Calculated properties

Formula & Symmetry & Theory & Remark & Result \\
\hline
Y$_{2}$SnSe & I4$_{1}$/amd, tetragonal & Boltzmann equation in r2SCAN+rVV10 & without scattering by electrons; metallic, and in good metals electrons carry most of the heat; the lattice part leaves out scattering by electrons, so may be too high & highest-to-lowest directional ratio of lattice thermal conductivity κ$_{l}$ at 300 K obtained by solving the BTE with r2SCAN force constants 1.57; lowest principal lattice thermal conductivity at 300 K from the phonon Boltzmann equation with r2SCAN force constants 9.94 W m⁻¹ K⁻¹; average lattice thermal conductivity at 300 K (r2SCAN+rVV10) 13.69 W m⁻¹ K⁻¹ \\
YIr2O6 & P-31m & Boltzmann equation in r2SCAN & without scattering by spins & highest-to-lowest directional ratio of lattice thermal conductivity κ$_{l}$ at 300 K obtained by solving the BTE with r2SCAN force constants 1.59; lowest principal lattice thermal conductivity at 300 K from the phonon Boltzmann equation with r2SCAN force constants 7.09 W m⁻¹ K⁻¹; mean phonon thermal conductivity at 300 K calculated with the r2SCAN functional 9.9 W m⁻¹ K⁻¹ \\
alpha-MnS & Fm-3m & Boltzmann equation in r2SCAN & without scattering by spins & highest-to-lowest directional ratio of lattice thermal conductivity κ$_{l}$ at 300 K obtained by solving the BTE with r2SCAN force constants 1.00; lowest principal lattice thermal conductivity at 300 K from the phonon Boltzmann equation with r2SCAN force constants 5.88 W m⁻¹ K⁻¹; mean phonon thermal conductivity at 300 K calculated with the r2SCAN functional 5.88 W m⁻¹ K⁻¹ \\
In$_{3}$CrO$_{6}$ & R-3, rhombohedral & Boltzmann equation in r2SCAN & without scattering by spins & highest-to-lowest directional ratio of lattice thermal conductivity κ$_{l}$ at 300 K obtained by solving the BTE with r2SCAN force constants 1.18; lowest principal lattice thermal conductivity at 300 K from the phonon Boltzmann equation with r2SCAN force constants 12.19 W m⁻¹ K⁻¹; mean phonon thermal conductivity at 300 K calculated with the r2SCAN functional 13.7 W m⁻¹ K⁻¹ \\
TiSn$_{7}$O$_{16}$ & Immm, orthorhombic & Boltzmann equation in r2SCAN & - & highest-to-lowest directional ratio of lattice thermal conductivity κ$_{l}$ at 300 K obtained by solving the BTE with r2SCAN force constants 1.14; lowest principal lattice thermal conductivity at 300 K from the phonon Boltzmann equation with r2SCAN force constants 21.74 W m⁻¹ K⁻¹; average relative linewidth ⟨Γ/ω⟩ at 300 K from the r2SCAN phonon Boltzmann equation 1.00 %; mean phonon thermal conductivity at 300 K calculated with the r2SCAN functional 23.5 W m⁻¹ K⁻¹ \\
spinel MgRh$_{2}$O$_{4}$ & - & Boltzmann equation in r2SCAN & - & highest-to-lowest directional ratio of lattice thermal conductivity κ$_{l}$ at 300 K obtained by solving the BTE with r2SCAN force constants 1.00; lowest principal lattice thermal conductivity at 300 K from the phonon Boltzmann equation with r2SCAN force constants 55.91 W m⁻¹ K⁻¹; average frequency-normalised phonon broadening at 300 K at the r2SCAN level 0.5 %; average lattice thermal conductivity at 300 K from the Boltzmann transport equation with r2SCAN 55.91 W m⁻¹ K⁻¹ \\
Pt$_{2}$InSe$_{3}$ & P-3m1, trigonal & Boltzmann equation in r2SCAN+rVV10 & without scattering by electrons; metallic, and in good metals electrons carry most of the heat; the lattice part leaves out scattering by electrons, so may be too high & highest-to-lowest directional ratio of lattice thermal conductivity κ$_{l}$ at 300 K obtained by solving the BTE with r2SCAN force constants 2.32; lowest principal lattice thermal conductivity at 300 K from the phonon Boltzmann equation with r2SCAN force constants 1.47 W m⁻¹ K⁻¹; average lattice thermal conductivity at 300 K (r2SCAN+rVV10) 2.77 W m⁻¹ K⁻¹ \\
Sc$_{6}$NpO$_{12}$ & R-3, rhombohedral & Boltzmann equation in r2SCAN & without scattering by spins & highest-to-lowest directional ratio of lattice thermal conductivity κ$_{l}$ at 300 K obtained by solving the BTE with r2SCAN force constants 1.21; lowest principal lattice thermal conductivity at 300 K from the phonon Boltzmann equation with r2SCAN force constants 5.99 W m⁻¹ K⁻¹; average lattice thermal conductivity at 300 K from the Boltzmann transport equation with r2SCAN 6.41 W m⁻¹ K⁻¹; r²SCAN κ$_{l}$,avg at T = 300 K and grain size d = 50 nm 3.6 W m⁻¹ K⁻¹ \\
ordered CuTe$_{0.25}$S$_{0.75}$ & Pmn2$_{1}$, orthorhombic & Boltzmann equation in r2SCAN & without scattering by electrons; metallic, and in good metals electrons carry most of the heat; the lattice part leaves out scattering by electrons, so may be too high & highest-to-lowest directional ratio of lattice thermal conductivity κ$_{l}$ at 300 K obtained by solving the BTE with r2SCAN force constants 2.06; lowest principal lattice thermal conductivity at 300 K from the phonon Boltzmann equation with r2SCAN force constants 2.88 W m⁻¹ K⁻¹; average lattice thermal conductivity at 300 K from the Boltzmann transport equation with r2SCAN 4.03 W m⁻¹ K⁻¹ \\
double perovskite LiPr$_{2}$OsO$_{6}$ & - & Boltzmann equation in r2SCAN & without scattering by spins & highest-to-lowest directional ratio of lattice thermal conductivity κ$_{l}$ at 300 K obtained by solving the BTE with r2SCAN force constants 1.62; lowest principal lattice thermal conductivity at 300 K from the phonon Boltzmann equation with r2SCAN force constants 2.81 W m⁻¹ K⁻¹; mean phonon thermal conductivity at 300 K calculated with the r2SCAN functional 3.69 W m⁻¹ K⁻¹ \\
Ba$_{2}$PrOsO$_{6}$ & C2/m, monoclinic & Boltzmann equation in r2SCAN & without scattering by spins & highest-to-lowest directional ratio of lattice thermal conductivity κ$_{l}$ at 300 K obtained by solving the BTE with r2SCAN force constants 1.12; lowest principal lattice thermal conductivity at 300 K from the phonon Boltzmann equation with r2SCAN force constants 1.75 W m⁻¹ K⁻¹; mean phonon thermal conductivity at 300 K calculated with the r2SCAN functional 1.86 W m⁻¹ K⁻¹ \\
Mg$_{2}$ZnTe$_{3}$ & Cc, monoclinic & Boltzmann equation in r2SCAN & - & highest-to-lowest directional ratio of lattice thermal conductivity κ$_{l}$ at 300 K obtained by solving the BTE with r2SCAN force constants 1.12; lowest principal lattice thermal conductivity at 300 K from the phonon Boltzmann equation with r2SCAN force constants 10.14 W m⁻¹ K⁻¹; average relative linewidth ⟨Γ/ω⟩ at 300 K from the r2SCAN phonon Boltzmann equation 0.92 %; average lattice thermal conductivity at 300 K from the Boltzmann transport equation with r2SCAN 10.67 W m⁻¹ K⁻¹; r²SCAN κ$_{l}$,avg at T = 300 K and grain size d = 50 nm 3.1 W m⁻¹ K⁻¹ \\